{"compound": "diamond cubic Si", "system": "Au_Si-N_Si complex, charge +1, spin 1/2, about C1 symmetry, nucleus: Si with 4 Si at 2.35 to 2.39 Å, 5.97 Å from the atom with the most spin", "method": "DFT-HSE06", "remark": "the isotropic part lacks core polarization", "weakest principal silicon-29 hyperfine coupling [MHz]": -8.34, "intermediate-magnitude principal value of the ²⁹Si hyperfine tensor [MHz]": -8.87, "²⁹Si principal hyperfine coupling constant of largest magnitude [MHz]": -17.8}